Calculated properties

Within HSE06 hybrid DFT, Cl6CsInRb2 [R3] is found to have a calculated smallest valence-to-conduction band gap at the same k-point of 5.289 eV.
Within r2SCAN meta-GGA, ordered La3As1.5P0.5 [Cm] (uniaxial [100] strain of +1.5%, laterally clamped) is found to have a density of states N(E) averaged over approximately EF ± 0.2 eV of 0.749 states/eV per atom.